First-principles data

harmonic transition-state theory on optB88-vdW//rev-vdW-DF2 gives Cl loss from SiH2Cl2* to give SiH2Cl* and Cl* on the Si-terminated (10-12) facet of TaSi2 already carrying 6.5 I adatoms per nm² (1.53 nm² cell) (remark: the same calculation in rev-vdW-DF2 missed its lab check on clean surfaces' barriers; the surface itself rearranges; an adsorbed state may be short-lived; the layer rearranges into a higher form than its reference, and a lower one may exist; the search may have missed a lower arrangement of the layer) a 300 °C reverse rate constant per site at unit coverages, log10(k/s⁻¹) of 7.3.

r2SCAN molecular dynamics predicts that one impact of a neutral 50 eV Ar atom on hydroxylated monoclinic HfO2(001), with 7.6 bridging OH per nm², after adding 7.6 HF per nm² (incident along the normal, aimed at a point 0.1 Å from the highest Hf atom, on a line that passes 0.70 Å from F at the top and 1.99 Å from H at the top, slab at 0 K, depths below the host's highest atom, negative above it) (remark: the total energy wasn't well conserved; one trajectory, not a mean) has a projectile KE after 26.4 fs of 11.44 eV, a projectile KE after 41.7 fs of 3.88 eV, a projectile KE after 66.4 fs of 5.51 eV, a projectile KE after 91 fs of 6.55 eV, a projectile KE after 112.7 fs of 7.00 eV and a projectile KE after 134.3 fs of 7.03 eV.

ωB97M-V/SMD//B3LYP-D4 with no outer waters predicts that the [CeF4(H2O)3]⁻ anion in water (distorted capped trigonal prismatic, doublet) has a HOMO eigenvalue of -7.814 eV, a lowest unoccupied MO energy (orbital may be spatially diffuse) of 0.503 eV, a gas-to-solution transfer energy (continuum solvent model) of -312.5 kJ/mol and a magnitude of the dipole moment with the center of mass as origin of 2.66 D.

PBEsol on r2SCAN+rVV10 geometries gives a shorted capacitor of polar (Pca21) HfO2 (001) between Ti-ended TiN(111) electrodes (8 cation planes thick, rock-salt TiN strained to fit the film, abrupt single-domain model, polarization counted from cubic fluorite, with 1/2 O removed for each outermost cation at its top interface) (remark: not checked against measurements) an energy asymmetry between the polar states, E(Pup) − E(P_down) of -0.11 J m-2.

ωB97M-V/SMD//B3LYP-D4 predicts that neutral aqueous hydrolysis of ScCl2(H2O)–NHSc(OH)2(H2O) (a cluster mimicking ScN) at the Sc–N bond (3 further explicit waters, in pure water, hydrolysis) (remark: this method missed its lab check; includes the metal's uptake of water; the metal may hold too few waters; forms with a further bridge, which can be much lower, were left out) has a Gibbs energy change ΔG for forming the prereaction complex from the separated reactants at 25 °C of -108.9 kJ/mol, a TS ΔG relative to infinitely separated reactants, Sc-N cleavage and H transfer, 25 °C of -40.3 kJ/mol and a Gibbs energy ΔG of the post-reactive complex relative to the reactants at infinite separation (25 °C) of -156.4 kJ/mol.

PBE0-D3(BJ)/SMD//B3LYP-D4 gives the aqueous oxidation of the Si-Si bond of SiH3-SiH3 (a cluster model of silicon) by H2O2 with H3O⁺ (3 further explicit waters, etchant at 1 mol/L, its parts already together, one-step oxidation) (remark: this method missed its lab check; the change with temperature is unreliable; another saddle is lower in this method) a log₁₀(k_TST/s⁻¹) per bond (80 °C, [preassociated etchant] = 1 M) of -6.7.

DFT (r2SCAN) gives an O atom (bonded to 3 Ga; 2.86 Å from the defect) at an O vacancy with one H 2.2 Å away (charge -1; as H on metal; the missing O was bonded to 2 Ga and 1 Zn; the metals nearest to the vacant site are Ga at 1.6 Å, Ga at 1.7 Å, Zn at 2.4 Å, Ga at 3.0 Å and Ga at 3.1 Å) in amorphous oxide of Ga and Zn in the atomic ratio 5:1 (remark: such values missed their lab check; a learned potential made the glass; metals trap two of the electrons) an oxygen-17 quadrupolar coupling C_Q of 5.75 MHz and an asymmetry parameter η of the electric field gradient tensor of 0.35.

DFT (r2SCAN) predicts that grain-boundary Ta in fcc Cu (Σ7 twist, (111) plane) (one solute atom per 1.16 nm²) (remark: only its sign was checked against measurements) has an effect of solute on work of separation, per solute atom, Rice-Wang (positive = cohesion-enhancing, negative = embrittling), without solute rearrangement to other surface sites of 0.72 eV and a change in ideal work of separation per area, solute remaining where cleavage leaves it of 0.10 J m-2.

r2SCAN on HSE06 geometries predicts that Fe substituting for Ge in rutile GeO2 (charge -1, spin 5/2, about D2h symmetry, nucleus: O with 2 Ge at 1.83 Å and 1 Fe at 1.99 Å, 1.99 Å from the atom with the most spin, mean of 2 alike) (remark: in a test radical the isotropic part was over 25% off the all-electron value) has an isotropic ¹⁷O HFCC of -18.0 MHz and an anisotropic ¹⁷O hyperfine coupling constant b (A∥ = a + 2b) of -2.23 MHz.

B3LYP-D4/C-PCM with no outer waters gives [Pt(C2HO4)(H2O)3]⁺(aq) (square planar, singlet, ligand bound by 1 carboxyl O, protonated at carboxyl O; ligand, in any protonation state: oxalate) a largest harmonic wavenumber of 3757 1/cm.

hybrid DFT (HSE06) gives B on Si's site next to Hf on Si's site in β-Si3N4 (P63/m) (charge 0, spin 1/2, about Cs symmetry, nucleus: B with 4 N at 1.56 to 1.69 Å, part of the defect, 1.59 Å from the atom with the most spin) (remark: in a test radical the isotropic part was over 25% off the all-electron value) an isotropic hyperfine parameter a for ¹¹B of -17.7 MHz and a ¹¹B anisotropic hyperfine constant b (A∥ = a + 2b) of 2.07 MHz.

LAK on r2SCAN geometries predicts that an In atom (bonded to 4 O; to 5 O without the defect; 2.44 Å from the defect) at an O vacancy (charge 0; the missing O was bonded to 3 In and 1 Ga; nearest metals In at 1.6 Å, In at 2.0 Å, Ga at 2.4 Å, In at 2.4 Å and In at 3.7 Å) in amorphous oxide of In and Ga in the atomic ratio 1:1 (remark: such values missed their lab check, which had only other elements; a learned potential made the glass) has a C_Q(¹¹⁵In) of 180 MHz.

rev-vdW-DF2 gives the reaction TiCpCl3* + H* → TiCl3* + CpH* on Si-terminated C54-TiSi2(111) precovered with 13.9 H per nm² (1.36 nm² cell) (remark: this method missed its lab check on clean surfaces' barriers; the surface itself rearranges; the barrier may be too high, as the path starts above the reactants' lowest state; the layer rearranges into a higher form than its reference, and a lower one may exist; may include a further rebuilding of the surface; only an estimate, as no saddle converged; further bonds break past the saddle) a ΔE‡ from the separately adsorbed reactants of 3.83 eV.

DFT (r2SCAN) gives the 13 O atoms (those within 4 Å of the defect) at an O vacancy holding one H (charge +1; as H on metal; the missing O was bonded to 1 In and 2 Ga; nearest metals Ga at 1.7 Å, Ga at 2.2 Å, In at 2.3 Å, In at 3.0 Å and Zn at 3.4 Å) in a-InGaZnO (In:Ga:Zn = 2:1:1) (remark: not checked against measurements; a learned potential made the glass; without the cell's charged background, about 0.2 eV higher per unit of positive charge) an average initial-state O 1s core-level binding energy shift relative to the same atoms in the defect-free structure of 0.07 eV.

r2SCAN on HSE06 geometries predicts that W substituting for In complexed with a vacancy on the Ga sublattice in InGaZnO4 (No. 10) (Ga and Zn ordered in rows, charge -1, spin 1/2, on the In site with 6 O at a mean 2.19 Å, about C1 symmetry) (remark: sensitive to the k-mesh) has a spin population summed over all Ga atoms of 0.01 electrons, a spin population summed over all In atoms of 0.04 electrons, a spin population summed over all O atoms of 0.20 electrons, a spin population summed over all W atoms of 0.75 electrons and a spin population summed over all Zn atoms of 0.01 electrons.

transition-state theory with Eckart tunneling on PW6B95-D3(BJ)//ωB97X-D3(BJ) predicts that the protonolysis reaction VCl4(g) + N2H4(g) → V(NH2NH)Cl3(g) + HCl(g) (remark: the same calculation in ωB97M-V missed its lab check on rates; overstated, as the saddle lies below the reactants) has a log10(k∞/cm³ molecule⁻¹ s⁻¹) at 100 °C of -12.2, a log10(k∞/cm³ molecule⁻¹ s⁻¹) at 200 °C of -12.6, a log10(k∞/cm³ molecule⁻¹ s⁻¹) at 300 °C of -12.9 and a log10(k∞/cm³ molecule⁻¹ s⁻¹) at 400 °C of -13.1.

PBE0-D3(BJ)/SMD//B3LYP-D4 gives Si-O bond scission in SiF3-OSn(OH)3 (Sn silicate cluster model) by aqueous F⁻ (3 further explicit waters, etchant at 1 mol/L, associative path) (remark: this method missed its lab check; the change with temperature is unreliable; the metal has fewer neighbors than in many solids, so may react far more easily than its film; the metal may hold too few waters; forms with a further bridge, which can be much lower, were left out) a log10 of the Eyring rate constant per bond (s⁻¹) at 80 °C and 1 M etchant of 8.3.

optB88-vdW//rev-vdW-DF2 predicts that HCO adsorbed on Ru(0001) precovered with 1.9 chd per nm² (1.59 nm² cell, chd: 1,3-cyclohexadiene) (remark: the same calculation in rev-vdW-DF2 missed its lab check on clean surfaces; an adsorbed state may be short-lived) has a formation energy relative to CH4(g), H2O(g) and H2(g) of 1.08 eV.

r2SCAN+rVV10 gives the etch step *Al + *NH + HF(g) + HF(g) → *Al-F + *NH-H + HF(g) (HF splitting its H-F bond over Al and NH, with a second HF as the proton's relay) on AlN(10-10) with each surface Al terminated by one F and each surface N by one H (0.93 nm² cell) (remark: the saddle covers only a later part of the step) a change in outward dipole moment per cell from the initial surface to the transition state of 0.11 e Å.

r2SCAN+rVV10 gives bare Rh(111) following chlorine adsorption, 1.3 × 10¹⁴ cm⁻² Cl added (0.75 nm² cell) (remark: its electronic state is in doubt; r2SCAN+rVV10's magnetism here may be an artefact) an initial mean Bader charge of surface Rh later bonded to 1 added Cl of -0.05 e, a final-state mean Bader charge of surface rhodium bonded to 1 added Cl of 0.07 e, a mean Rh–Rh back-bond length before modification, for back bonds that stay intact, surface Rh bonded to 1 of the added Cl of 2.668 Å and an avg. Rh-Rh back bond length, modified surface, intact bonds, surface Rh with 1 added Cl of 2.693 Å.

r2SCAN+rVV10 predicts that an N atom (bonded to 2 H and C, and to Al of the surface; donating an H bond to O) of intact adsorbed aniline on bare α-Al2O3(1-102) (coverage 0.82 per nm²) has a N-H bond length (min) of 1.02 Å, a largest bonded N–H distance of 1.03 Å, a bonded N–C distance of 1.44 Å, a d(N–Al_surf) of 2.06 Å, a H···O distance of the donated hydrogen bond of 1.95 Å and a vertical position with respect to the top non-H surface atom prior to adsorption of 1.6 Å.

transition-state theory on HSE06-D3(BJ)//r2SCAN+rVV10 with a CCSD(T) cluster correction predicts that the etch step (*Si)2(*SiH)Si• + SF4(g) → (*Si)2(*SiH)SiF + SF3(g) (the dangling bond taking F from SF4) on silicon (100) surface in the 2×1 reconstruction with one hydrogen atom at each end of every dimer (1.18 nm² cell) (remark: this method missed its lab check on barriers; semilocal DFT tends to lower or remove radicals' barriers) has a log10 reaction rate (s⁻¹ per free site, from gas, 1 Torr, 25 °C) of -4.2, a log10 reaction rate (s⁻¹ per free site, from gas, 1 Torr, 250 °C) of -1.7, a log10 reaction rate (s⁻¹ per free site, from gas, 1 Torr, 600 °C) of -0.1, a log10 of the rate constant in s⁻¹ for passage from the adsorbed state through the TS at 25 °C of 3.4, a log10 of the rate constant in s⁻¹ for passage from the adsorbed state through the TS at 250 °C of 7.6 and a log10 of the rate constant in s⁻¹ for passage from the adsorbed state through the TS at 600 °C of 9.9.

rev-vdW-DF2 gives HCl* on CoSi2(111) (Si-terminated) with 10.8 H per nm² pre-adsorbed (1.12 nm² cell) (remark: this method missed its lab check on clean surfaces) a chemisorption or physisorption energy (negative if bound) of -0.25 eV and a ΔΔE_ads vs. clean surface (positive = weaker binding) of -0.03 eV.

RPBE//rev-vdW-DF2 predicts that the decomposition of surface-bound CH3CH(CH3)OH to surface-bound CH3CH(CH3)O and H on Mo(110) with 5.3 coadsorbed Br atoms per nm² (1.12 nm² cell) (remark: any barrier to entering the layer is left out) has an Ea,app (from the gas-phase reactant) of 0.81 eV.